C12H18IN (space group P21) was studied in r2SCAN+rVV10, where its hole effective mass along b equals 8.0 mₑ, its effective hole mass along a direction tilted 10° from the c axis equals 17 mₑ and its mh at 10° to the (100) plane normal equals 43 mₑ. Within r2SCAN meta-GGA, CaPd3B (space group Cmcm) is found to have a spectral reflectance R(λ) at 450 nm of 50 %, a spectral reflectance R(λ) at 550 nm of 57 %, a spectral reflectance R(λ) at 633 nm of 54 % and a spectral reflectance R(λ) at 650 nm of 53 %. Ca2Pd2Hg (space group Immm) was studied in r2SCAN meta-GGA, where its CIELAB lightness L* equals 77, its CIELAB a* (+ red, − green) equals -1, its CIELAB b* equals 10 and its C* (CIELAB color) equals 10. La2MgIr4Sn3 (space group P-4m2) was studied in r2SCAN meta-GGA, where its size of the Mg NMR quadrupolar coupling CQ equals 0.977 MHz and its maximum magnesium nuclear quadrupole resonance (NQR) frequency equals 0.293 MHz.